## methylated amorphous SiO2 (a model of SiOCH), with 2.8 Si-CH3 and 1.4 OH per nm², reaction Hhfac → hfac* + H* (by O-H scission, opening one of the surface's Si-O bonds; Hhfac = hexafluoroacetylacetone (enol)), 1.45 nm² cell, gas at 10 Pa
transition-state theory on rev-vdW-DF2//r2SCAN+rVV10 results
remark: this method missed its lab check on sticking probabilities; one patch of a glass that a learned potential made; the product can fall back, so it assumes a further step that takes 1 s; the slab may have a lower form; with estimated vibrations
log10 of the net rate per site in s⁻¹, ignoring competing reactions (150 °C): -19.7
log10 of the net rate per site in s⁻¹, ignoring competing reactions (250 °C): -18.7
log10 of the net rate per site in s⁻¹, ignoring competing reactions (350 °C): -18.1
log10 of the net rate per site in s⁻¹, ignoring competing reactions (450 °C): -17.6